Calculations on diffusion of the pair of substitutional S and a vacancy on Si sites along the coincidence interface of tetragonal MoSi2(110) with Ti-terminated TiN(111) (near-coincidence 4:9 cell, rotated through 0.1°, TiN layer under 0.9% and 0.6% in-plane strain) with RPBE (remark: the same calculation in r2SCAN missed its lab check; an idealized interface) yield a segregation energy referenced to the identical defect in bulk MoSi2 (negative values favor segregation) of -1.78 eV. Calculations on diffusion of the interstitial B along the (103)[010] symmetric tilt grain boundary in C11b MoSi2 with GGA-PBEsol (remark: not checked against measurements) yield a segregation energy referenced to the identical defect in bulk MoSi2 (negative values favor segregation) of -0.56 eV. With r²SCAN, we obtain for diffusion of the pair of substitutional P and a vacancy on Si sites along the coincidence interface of tetragonal MoSi2(110) with Si-terminated 3C-SiC(111) (near-coincidence 4:9 cell, rotated through 0.1°, SiC layer under -2% and -2.3% in-plane strain) (remark: this method missed its lab check; an idealized interface) a segregation energy referenced to the identical defect in bulk MoSi2 (negative values favor segregation) of -1.04 eV. With r²SCAN, we obtain for diffusion of the interstitial N along the coincidence interface of tetragonal MoSi2(110) with Ru(0001) (7:19 lattice match, 4.2° rotation, strains of 1.6% and 1.3% in Ru) (remark: this method missed its lab check; an idealized interface) a segregation energy referenced to the identical defect in bulk MoSi2 (negative values favor segregation) of -2.52 eV.